Calculated properties

the aqueous cleavage of the Si-Si bond of SiH2(NH2)-SiH3 (a cluster model of silicon-rich nitride) by HF2⁻, 3 further explicit waters, etchant at 1 mol/L, associative path; LC-ωPBE-D3(BJ)/SMD//B3LYP-D4 (remark: this method missed its lab check; the change with temperature is unreliable); common logarithm of the transition-state theory (TST) rate per bond per second in 1 molar etchant at 80 °C 5.2
wet-etch step in which H$_2$O$_2$ cleaves the Ga-N bond of Ga(OH)F(H$_2$O)-NHGa(OH)$_2$(H$_2$O), a cluster representing GaN, in water without breaking its own O-O bond, 3 added explicit waters, c(etchant) = 1 mol/L, via initial addition of the new group to the metal; r2SCAN-D4/SMD//B3LYP-D4 (remark: this method missed its lab check; the change with temperature is unreliable; the metal has fewer neighbors than in many solids, so may react far more easily than its film; the metal may hold too few waters; ωB97M-V's barriers on metals are below measured ones; forms with a further bridge, which can be much lower, were left out); common logarithm of the transition-state theory (TST) rate per bond per second in 1 molar etchant at 80 °C 2.5
Si-C bond rupture in the SiF$_3$-CH$_2$NH$_2$ model cluster by F⁻(aq), representing a pristine or plasma-processed low-k film, microsolvated by 3 extra waters, 1 mol/L etchant, associative route; LC-ωPBE-D3(BJ)/SMD//B3LYP-D4 (remark: this method missed its lab check; the change with temperature is unreliable); common logarithm of the transition-state theory (TST) rate per bond per second in 1 molar etchant at 80 °C -6.1
the aqueous cleavage of the Si-Si bond of SiH2-SiH2 in the ring SiH2(SiH2)4 (a cluster model of amorphous silicon) by OH⁻, 3 further explicit waters, etchant at 1 mol/L, associative path; ωB97M-V/C-PCM//B3LYP-D4 (remark: this method missed its lab check; the change with temperature is unreliable); common logarithm of the transition-state theory (TST) rate per bond per second in 1 molar etchant at 80 °C 4.0